Simulation summary

optB88-vdW//rev-vdW-DF2 run on SiH3Cl* → SiH3* + Cl* on Ni/Si-terminated NiSi(111) with 2.6 preadsorbed PF3 per nm², lateral cell area: 1.16 nm² (remark: the same calculation in rev-vdW-DF2 missed its lab check on clean surfaces' barriers) finished: Ea of the reverse step, with the products adsorbed apart as the reference = 2.02 eV
r2SCAN on r2SCAN+rVV10 geometries run on α-quartz SiO2(10-10) bearing 7.6 vicinal Si-OH per nm², Al atom (bonded to 2 C and Cl, and to O of the surface) of intact adsorbed AlMe2Cl, adsorbed at a surface density of 0.76 × 10¹⁴ per cm² finished: Q_Bader of Al (ground state) = 2.33 e, Bader charge of Al with the core hole (hole charge included) = 2.48 e, change in adsorbate Bader electron population from the ground state to the core-hole state (overestimates electron transfer) = 0.13
PBE0-D3(BJ) on r2SCAN+rVV10 geometries run on silicon-rich hydrogenated amorphous silicon nitride (SiN:H) with 13% H (modelled as Si52N56H16), one H2 molecule, at one cell's bottleneck, in a ring of 9 Si and 5 N atoms, centred 1.3 Å from the nearest atom of the undisturbed glass, closest contact H to H 1.91 Å (remark: not checked against measurements; the glass is a bond-switching model) finished: Ea for permeation (highest transition state on the easiest route through the glass vs. the free gas) = 1.02 eV, Ea for diffusion (highest transition state on the easiest route through the glass vs. the most stable site) = 1.19 eV
RPBE run on interstitial F at the coincidence interface of IrAl(110) with O-terminated α-quartz SiO2(0001), one solute atom per 1.27 nm², matched at 10:6 surface cells, rotated by 0°, SiO2 strained by 1.4% and -0.6% (remark: the same calculation in r2SCAN missed its lab check; an idealized interface, with no sites tried inside the SiO2; the partner has distorted; the conductor would break within itself first; the fracture surfaces are metastable; the bare oxygen-rich face may have a lower form) finished: free-surface minus interface segregation energy per solute atom (Rice-Wang, negative = embrittling), with the solute on the IrAl fracture surface = -1.78 eV
DD-r2SCAN + one-dimensional multiphonon theory with HSE06 coupling run on zinc-blende gallium arsenide in F-43m, no. 216, Si–vacancy complex (Si_As–V_As), net spin moment: 0 μB for charge 0, 1 μB for charge -1 (remark: one charge is never the lowest (negative U); such values missed their lab check badly, and real capture can be far faster) finished: direct MPE electron capture cross section at 300 K (initial charge 0) = 8.6e-16 cm²
optB86b-vdW on r2SCAN geometries run on hexagonal titanium (Ti) in P63/mmc, no. 194, vacancy-mediated migration of Ni, on the Ti sublattice, in a pair with one Ti vacancy (remark: the same calculation in r2SCAN missed its lab check on differences between solutes; a lower path may be missing) finished: activation energy of diffusion with equilibrium vacancies = 2.86 eV, extrinsic diffusion activation energy (fixed vacancy concentration) = 0.68 eV
optB88-vdW//rev-vdW-DF2 run on SiCl4 adsorbate on the Si termination of NiSi2(111) with an existing PF3 adlayer (1.7 PF3 nm⁻²), lateral cell area: 1.15 nm² (remark: the same calculation in rev-vdW-DF2 missed its lab check on clean surfaces) finished: adsorption energy (negative values indicate binding) = -0.62 eV, change in adsorption energy relative to the clean surface (positive = weaker binding) = -0.10 eV
DFT-LDA run on tetragonal (P42/nmc) phase of Hf0.5Zr0.5O2 doped with Tm on 12.5% of cation sites, with 3.12% of the O sites vacant for charge compensation, zero pressure, one Hf14Zr14Tm4O62 SQS (remark: the same calculation in r2SCAN+rVV10 missed its lab check) finished: relative energy (polar Pca2_1 phase = 0) = -31.1 meV per formula unit
optB88-vdW//rev-vdW-DF2 run on reaction of adsorbed MoF6 with adsorbed Si to give adsorbed MoF5 and adsorbed SiF on Mo(321) pre-covered with 5.4 Si atoms per nm², lateral cell area: 1.11 nm² (remark: the same calculation in rev-vdW-DF2 missed its lab check on clean surfaces' barriers; the barrier may be too low, as DFT didn't follow the whole path; DFT didn't follow the whole path) finished: ETS − EIS, with the reactants adsorbed separately as the initial state = 0.53 eV
optB86b-vdW run on monolayer ZrSSe on monolayer ZrSe2, Se-Zr-S from the bottom, in AbC CbA stacking, site letters run upward, cations lowercase and anions uppercase, layers constrained to equal in-plane lattice constants (remark: not checked against measurements; sensitive to the choice of valence shells) finished: total energy relative to the AbC AcB stacking = 71.89 meV per unit cell, spacing of the atomic planes bounding the van der Waals gap = 3.586 Å
r2SCAN+rVV10 on rev-vdW-DF2 geometries run on bare tetragonal SrTiO3(001), TiO2-ended, ordered monolayer of the amine C6H7N (R-NH2 → RNH2*, R = phenyl), molecular coverage 4.95 nm⁻², 3 per periodic cell (remark: this kind of calculation missed its lab check; such changes were mostly too negative; not every molecule is bonded to the surface) finished: coating-induced vacuum level shift without band bending = -1.46 eV
RPBE//r2SCAN+rVV10 run on a rearranged form of fluorinated rutile TiO2(110), with terminal F and bridging F, after replacing 3.5 O per nm² by 2 F each, 1.15 nm² cell (remark: a rebuilt layer, which a real surface needn't reach; sensitive to the slab's thickness) finished: vacuum level offset between the modified and unmodified surfaces (modified minus unmodified), referenced to the bulk-like region of the slab = -0.09 eV
HSE06 hybrid DFT run on HZO (HfZrO4) in Pc, no. 7, N on the O site (N_O), 2Hf+1Zr-coordinated O site (mean 2.11 Å), net spin polarization 0 μB in the +1 charge state and 1 μB in the 0 charge state (remark: one charge is never the lowest (negative U)) finished: mass-weighted atomic displacement between the relaxed +1 and 0 charge states = 6.13 amu^½ Å, largest shift in atomic position between the relaxed +1 and 0 charge states = 0.84 Å
optB88-vdW//rev-vdW-DF2 run on AlH(CH3) adsorbed on Al-terminated θ-CuAl2(001) precovered with 2.2 Me-amd per nm², 1.83 nm² cell, Me-amd: N,N'-dimethylacetamidinate (remark: the same calculation in rev-vdW-DF2 missed its lab check on clean surfaces; the layer has a lower arrangement that the search missed) finished: formation energy from bulk Al and gaseous CH4 = -0.44 eV
PBEsol (partly with r2SCAN force constants) + T-matrix and Boltzmann transport run on rhombohedral indium gallium zinc oxide (ZnInGaO4) in R3m, no. 160, Si on the O site (Si_O), ordered model, O site with 1×Zn + 3×In coordination, q = +4 e, Si moves off the site into a vacancy-plus-interstitial-like geometry, carrier scattering neglected, 1×10²⁰ defects per cm³ (remark: the same calculation in r2SCAN missed its lab check on dopants that give free carriers; the real, disordered material conducts heat much less well; rough, as an atom is too loosely held to be harmonic) finished: average phonon-defect scattering rate at 0.5 THz due to the mass difference only = 0.00019 ns⁻¹, average phonon-defect scattering rate at 1 THz due to the mass difference only = 0.0029 ns⁻¹, average phonon-defect scattering rate at 1.5 THz due to the mass difference only = 0.013 ns⁻¹, average phonon-defect scattering rate at 2 THz due to the mass difference only = 0.036 ns⁻¹, average phonon-defect scattering rate at 3 THz due to the mass difference only = 0.19 ns⁻¹, average phonon-defect scattering rate at 4 THz due to the mass difference only = 0.49 ns⁻¹
HSE06 hybrid DFT run on alpha-aluminum oxide, Ga–Mg complex (Ga_Al–Mg_Al), charge +1, spin 1, about C1 symmetry, nucleus: O with 3 Al at 1.83 to 1.92 Å and 1 Mg at 1.96 Å, 4.24 Å from the atom with the most spin finished: smallest-magnitude principal value of the ¹⁷O hyperfine tensor = 2.17 MHz, ¹⁷O principal hyperfine coupling constant (middle by magnitude) = 2.26 MHz, ¹⁷O HFC principal value Aii (greatest in magnitude) = -20.7 MHz, core-polarization contribution to the ¹⁷O isotropic hyperfine coupling constant = 6.21 MHz